Computed values

monoclinic HfO$_{2}$ (P2$_{1}$/c), point defect N$_{i}$, charge 0, spin 1/2, about C1 symmetry, nucleus: O with 1 N at 1.39 Å and 3 Hf at 2.17 to 2.30 Å, 1.39 Å from the atom with the most spin by HSE06 hybrid DFT => p-orbital spin population in the atom's PAW sphere 0.152 electrons
GaInO$_{4}$Zn (R3m), point defect N$_{O}$, ordered model, (3 Ga + 1 Zn)-coordinated O site, neutral, 1 unpaired electron by DFT (PBEsol) => on-site IFC of N (softest axis) 6.4 eV/Å², intermediate principal value of the onsite force-constant tensor Φ$_{ii}$ of the nitrogen atom 19.5 eV/Å², N self-force constant along the stiffest principal axis 19.5 eV/Å²
a-WO$_{3}$ with 4.1 OH/nm² (W native oxide model), MoCl5 adsorbed on a full inhibitor layer of butylphosphonic acid (bound by BuPO3H2 + OH* → PC4H10O3* + H2O; 1.4 per nm²), less one molecule per cell,, 1.46 nm² cell, gas at 10 Pa by transition-state theory on rev-vdW-DF2//r²SCAN+rVV10 (remark: not checked against measurements; one patch of a glass that a learned potential made; with estimated vibrations) => log₁₀ of the equilibrium fractional surface coverage of the undissociated molecule at 400 °C, reactions excluded -7.9
joint attack of HF and H$_{3}$O⁺ in water that cleaves the Ge–O bond of Ge(OH)$_{3}$-OSi(OH)$_{3}$ (a molecular model of SiGe oxide), 3 further explicit waters, etchant at 1 mol/L, its parts already together, associative path by ωB97M-V/SMD//B3LYP-D4 (remark: this method missed its lab check; the change with temperature is unreliable) => overall free-energy barrier ΔG‡ (80 °C, largest climb from the reactants or any earlier minimum) 42.9 kJ mol⁻¹, lg(k/s⁻¹) per bond from Eyring theory at 80 °C and c(preassociated etchant) = 1 mol/L 6.5
Rh(EtCp) adsorbed on Rh(211) by rev-vdW-DF2 => adsorbate net charge from Bader charge analysis -0.05 e, adsorption-induced work function shift Δφ for a surface area of 1.07 nm² per adsorbate -0.93 eV, maximum harmonic vibrational wavenumber of the adsorbate 3108 cm⁻¹
Y-doped tetragonal (P42/nmc) HfO$_{2}$ with Y on 18.8% of cation sites and compensating vacancies on 4.69% of O sites, stress-free, one quasi-random Hf26Y6O61 cell by HSE06 hybrid DFT (remark: not checked against measurements; the tetragonal cell is distorted, and is tetragonal only on average; nearer to cubic than to tetragonal) => ε$_{∞}$ (mean) 4.28
gas-phase reaction ZrCl3 → ZrCl2 + Cl by ωB97M(2)//PBE0-D3(BJ) (remark: not checked against measurements; a ground state's spin is unsure) => reaction enthalpy Δ$_{r}$H at T = 298 K 511.5 kJ mol⁻¹
HfO$_{4}$Zr (P2$_{1}$), point defect Cr$_{Zr}$, an ordered alloy, with the pure elements as reservoirs by r²SCAN with HSE06 band edges (remark: not checked against measurements) => midgap formation energy 5.13 eV, q minimizing the formation energy E$_{f}$(q) at E$_{F}$ = E$_{g}$/2 above the VBM -1 e